InGaZnO<sub>4</sub> (R3m) containing 3.1×10²¹ cm⁻³ of F_O defects (6.25% of O sites) (crystal with Ga and Zn in separate layers, periodic array of neutral dopants, site beside 1 Ga and 3 Zn, at the undoped r2SCAN lattice, site symmetry 3m, no spin-orbit coupling) was studied in HSE06 on r²SCAN geometries (remark: not checked against measurements; another form is close in energy, and other methods may prefer it), where its Fermi level relative to the conduction band minimum equals 2.091 eV.
Within HSE06 hybrid DFT, an As-for-Ca substitution in fluorite CaF<sub>2</sub> is found to have a zero-phonon line energy E<sub>ZPL</sub> for capture of a hole by the defect with charge 0 of 5.92 eV, a reorganisation energy λ for hole capture by a centre of charge 0 of 2.59 eV, an average vibrational quantum for hole capture by a center of charge 0 of 36 meV, a Huang–Rhys factor S (lower bound, hole capture, q = 0) of 72.6, a classical activation energy for non-radiative capture of a hole by the defect with charge 0 of 1.08 eV and a vertical emission energy for radiative hole capture by the 0 state of 3.34 eV.
pseudomorphic Co on Ti(0001) was studied in RPBE (remark: the same calculation in r2SCAN+rVV10 missed its lab check on wetting; the slab's magnetism may be an artefact), where its energy per atom to add ML 1, referenced to strain-free bulk metal (negative if wetting) equals 0.01 eV, its layer 2 addition energy per atom, relative to the equilibrium bulk metal equals 0.66 eV, its layer 3 addition energy per atom, relative to the equilibrium bulk metal equals 0.40 eV, its first-monolayer wetting energy per unit area relative to the bulk metal (negative = wetting) equals 0.01 J m-2, its E<sub>b</sub>(1 ML) = (E<sub>slab</sub> + N E<sub>atom</sub> − E<sub>ML</sub>/slab)/N equals 4.35 eV and its E<sub>buried</sub> − E<sub>overlayer</sub> per film atom, for the first monolayer under the top substrate layer equals -0.10 eV.
Within r²SCAN ΔSCF, an O atom (neighbours Ga at 1.83 Å (which has 4 O), Ga at 1.85 Å (4 O), In at 2.19 Å (6 O)) in amorphous mixed oxide of indium, gallium and zinc in the atomic proportions 2:3:1 (undefected host, quenched structure no. 1) (remark: not checked against measurements; a learned potential made the glass) is found to have a ΔE<sub>B</sub>(O 1s) with respect to the pristine-film O average of 0.41 eV.
A surface Al atom (bonded to 4 O; 3.0 Å below the adsorbate-free surface's top heavy atom) beside reacted W(NtBu)2(NMe2)2 (turned into C12H31N4W (with H from the slab, on O)) on amorphous Al2O3 with 7.2 OH per nm² (coverage 0.45 per nm²) was studied in HSE06 ΔSCF on r²SCAN+rVV10 geometries (remark: its lab check passed, but had no case like this; one small patch, and a learned potential made the glass; the surface is metastable, as it has a lower form; other products may be lower), where its Al 2p3/2 binding energy shift relative to the substrate peak equals 0.16 eV.
the aqueous conversion of [Ce(OH)(H2O)7]³⁺ (dodecahedral, singlet) to [Ce(OH)(H2O)8]³⁺ (tricapped trigonal prismatic, singlet) (water in the balanced reaction taken as liquid) was studied in ωB97M-V/SMD//B3LYP-D4 with no outer waters (remark: not checked against measurements), where its standard free energy change ΔG° at 25 °C equals 13.7 kJ/mol.
HCl* → Cl* + H* on Cl-precovered Ir(111) (6.8 Cl atoms/nm²) (surface cell area 1.03 nm²) was studied in rev-vdW-DF2 (remark: this method missed its lab check on clean surfaces' barriers; it binds differently on the clean surface), where its transition-state destabilisation relative to the clean surface, both energies referenced to the gas (positive = less stable) equals 0.01 eV.
Within transition-state theory on CCSD(T)//PBE0-D3(BJ), the gas-phase reaction TaEt5 + H2S → TaEt4(SH) + C2H6 (remark: not checked against measurements; the barrier from the reactants' complex may be much higher) is found to have a common logarithm of the pseudo-unimolecular rate constant in s⁻¹ at 200 °C with the co-reactant at 100 Pa of -1.5, a common logarithm of the pseudo-unimolecular rate constant in s⁻¹ at 300 °C with the co-reactant at 100 Pa of -1.0 and a common logarithm of the pseudo-unimolecular rate constant in s⁻¹ at 400 °C with the co-reactant at 100 Pa of -0.6.
Within transition-state theory on r²SCAN+rVV10, one Cl2 molecule in amorphous SiO2 (at one cell's bottleneck, in a ring of 9 Si and 9 O atoms, centred 2.46 Å from the nearest atom of the undisturbed glass, closest contact Cl to O 2.85 Å) (remark: not checked against measurements; a learned potential made the glass; may hold only below about 10^2 Pa; uncertain by an order of magnitude or more; a real film may be far more permeable) is found to have a cell-specific log10 permeability (mol/(m s Pa), dilute gas, T = 25 °C) of -19.2.
Within transition-state theory on optB88-vdW//r²SCAN+rVV10, MoOF4 adsorbed on a full inhibitor layer of aniline (bound by aniline → C6H6N* + ½ H2; 2.0 per nm²), less one molecule per cell, on bare W(110) surface (1.48 nm² supercell) (remark: not checked against measurements; with estimated vibrations) is found to have an Arrhenius activation energy E<sub>a</sub>,des for desorption of the intact molecule, T = 400 °C of 4.16 eV, a base-10 logarithm of the rate constant for desorption of the intact molecule in s⁻¹ at 250 °C of -21.6, a base-10 logarithm of the rate constant for desorption of the intact molecule in s⁻¹ at 400 °C of -12.6 and a base-10 logarithm of the rate constant for desorption of the intact molecule in s⁻¹ at 550 °C of -7.0.
A Sn-for-Hf substitution next to a N-for-O substitution in baddeleyite-type HfO<sub>2</sub> (charge -1, on the O site with 4 Hf at 2.14 to 2.25 Å, atom: Sn with 6 O at 2.05 to 2.54 Å and 1 N at 2.06 Å, part of the defect) was studied in r2SCAN meta-GGA, where its net Bader charge on Sn in the ground state equals 2.46 e.
Within HSE06 on r²SCAN geometries, a Ga atom (bonded to 5 O; to 4 O without the defect; 2.66 Å from the defect) at interstitial H (charge -1; as a hydroxyl; nearest metals Zn at 2.5 Å, Zn at 2.6 Å, Ga at 2.7 Å, Zn at 2.8 Å and Ga at 3.2 Å) in amorphous InGaZnO4 (cooled at 3 K/ps) (remark: such values missed their lab check; a learned potential made the glass; metals trap two of the electrons, and in HSE06 such forms are almost never as stable as charge +1; includes a lasting rearrangement of the glass) is found to have a ⁷¹Ga quadrupolar coupling constant C_Q of -6.2 MHz.